First-principles data

interstitial Ag near the interface of amorphous Al2O3 on amorphous InGaZn4O7, 0.1 Å into the amorphous InGaZn4O7 from interface 1, bonded to 4 O at charge +3, bonded to 4 O + 1 Zn at charge +1 / HISS (remark: one site in one model; shallow levels aren't counted; includes a wider rearrangement of the stack; the defect moves or rebonds away from this site; its depth differs with its charge) / stable charge with the Fermi level at the VBM of amorphous InGaZn4O7: 3 e / stable charge with the Fermi level at the CBM of amorphous InGaZn4O7: 1 e